First-principles data

formula, symmetry, case, theory, remark, result
trigonal barium zinc oxide, P3121, carriers: holes, HSE06, -, "smallest eigenvalue of the HSE06 hole effective mass tensor 3.92 m_0; HSE06-calculated hole mass m_h along the highest-mass direction 4.61 m_0; assured m*_DOS,h (HSE06) 3.78 m_0; N_v*K* for holes (HSE06) 1.3; assured hole complexity factor calculated with the HSE06 hybrid functional 1.3; min[E_VB1(k) − E_VB2(k)] for the top two valence bands near the VBM (HSE06) 0.01 eV"
sulvanite-type copper tantalum sulfide, P-43m, carriers: holes, HSE06, -, "smallest eigenvalue of the HSE06 hole effective mass tensor 1.02 m_0; HSE06-calculated hole mass m_h along the highest-mass direction 1.02 m_0; assured m*_DOS,h (HSE06) 1.27 m_0; N_v*K* for holes (HSE06) 1.4; assured hole complexity factor calculated with the HSE06 hybrid functional 1.4; min[E_VB1(k) − E_VB2(k)] for the top two valence bands near the VBM (HSE06) 0.04 eV"
tetragonal Bi2OSe2, P4/nmm, carriers: holes, HSE06, -, "smallest eigenvalue of the HSE06 hole effective mass tensor 0.11 m_0; assured m*_DOS,h (HSE06) 0.99 m_0; N_v*K* for holes (HSE06) 14.1; assured hole complexity factor calculated with the HSE06 hybrid functional 14.1; min[E_VB1(k) − E_VB2(k)] for the top two valence bands near the VBM (HSE06) 0.14 eV"
rhombohedral Ga3O7P, R3m, carriers: holes, HSE06, -, "smallest eigenvalue of the HSE06 hole effective mass tensor 2.60 m_0; HSE06-calculated hole mass m_h along the highest-mass direction 3.17 m_0; assured m*_DOS,h (HSE06) 2.78 m_0; N_v*K* for holes (HSE06) 4.5; assured hole complexity factor calculated with the HSE06 hybrid functional 1.6; min[E_VB1(k) − E_VB2(k)] for the top two valence bands near the VBM (HSE06) 0.01 eV"
orthorhombic AgInMg2S4, Pmn21, carriers: holes, HSE06, -, "smallest eigenvalue of the HSE06 hole effective mass tensor 0.70 m_0; HSE06-calculated hole mass m_h along the highest-mass direction 5.83 m_0; assured m*_DOS,h (HSE06) 2.16 m_0; N_v*K* for holes (HSE06) 1.6; assured hole complexity factor calculated with the HSE06 hybrid functional 1.6; min[E_VB1(k) − E_VB2(k)] for the top two valence bands near the VBM (HSE06) 0.05 eV"
ZrCuSiAs-type LaMnAsO, P4/nmm, carriers: holes, HSE06, without spin-orbit coupling, "smallest eigenvalue of the HSE06 hole effective mass tensor 0.45 m_0; HSE06-calculated hole mass m_h along the highest-mass direction 7.17 m_0; assured m*_DOS,h (HSE06) 2.21 m_0; N_v*K* for holes (HSE06) 6.3; assured hole complexity factor calculated with the HSE06 hybrid functional 6.3; min[E_VB1(k) − E_VB2(k)] for the top two valence bands near the VBM (HSE06) 0.00 eV"
tetragonal Cu2MgSnTe4, I-42m, carriers: holes, HSE06, -, "smallest eigenvalue of the HSE06 hole effective mass tensor 0.45 m_0; HSE06-calculated hole mass m_h along the highest-mass direction 0.49 m_0; assured m*_DOS,h (HSE06) 0.67 m_0; N_v*K* for holes (HSE06) 1.7; assured hole complexity factor calculated with the HSE06 hybrid functional 1.7; min[E_VB1(k) − E_VB2(k)] for the top two valence bands near the VBM (HSE06) 0.01 eV"
Cu2ZnSnTe2Se2, C2, carriers: holes, HSE06, -, "smallest eigenvalue of the HSE06 hole effective mass tensor 0.20 m_0; HSE06-calculated hole mass m_h along the highest-mass direction 0.95 m_0; assured m*_DOS,h (HSE06) 0.38 m_0; N_v*K* for holes (HSE06) 1.0; assured hole complexity factor calculated with the HSE06 hybrid functional 1.0; min[E_VB1(k) − E_VB2(k)] for the top two valence bands near the VBM (HSE06) 0.05 eV"
CdAsP, Pna21, carriers: holes, HSE06, -, "smallest eigenvalue of the HSE06 hole effective mass tensor 0.38 m_0; HSE06-calculated hole mass m_h along the highest-mass direction 0.63 m_0; assured m*_DOS,h (HSE06) 1.13 m_0; N_v*K* for holes (HSE06) 5.4; assured hole complexity factor calculated with the HSE06 hybrid functional 2.5; min[E_VB1(k) − E_VB2(k)] for the top two valence bands near the VBM (HSE06) 0.00 eV"
tetragonal Ag2MgSiTe4, I-4, carriers: holes, HSE06, -, "smallest eigenvalue of the HSE06 hole effective mass tensor 0.48 m_0; HSE06-calculated hole mass m_h along the highest-mass direction 0.70 m_0; assured m*_DOS,h (HSE06) 0.60 m_0; N_v*K* for holes (HSE06) 1.0; assured hole complexity factor calculated with the HSE06 hybrid functional 1.0; min[E_VB1(k) − E_VB2(k)] for the top two valence bands near the VBM (HSE06) 0.04 eV"
NaInS2, R-3m, carriers: holes, HSE06, -, "smallest eigenvalue of the HSE06 hole effective mass tensor 0.65 m_0; HSE06-calculated hole mass m_h along the highest-mass direction 5.01 m_0; hole density-of-states effective mass (HSE06) 5.02 m_0; assured m*_DOS,h (HSE06) 5.02 m_0; N_v*K* for holes (HSE06) 12.8; assured hole complexity factor calculated with the HSE06 hybrid functional 12.8"
orthorhombic HfN4Zr2, Pnma, carriers: holes, HSE06, -, "smallest eigenvalue of the HSE06 hole effective mass tensor 0.55 m_0; HSE06-calculated hole mass m_h along the highest-mass direction 2.48 m_0; assured m*_DOS,h (HSE06) 1.26 m_0; N_v*K* for holes (HSE06) 1.4; assured hole complexity factor calculated with the HSE06 hybrid functional 1.4; min[E_VB1(k) − E_VB2(k)] for the top two valence bands near the VBM (HSE06) 0.27 eV"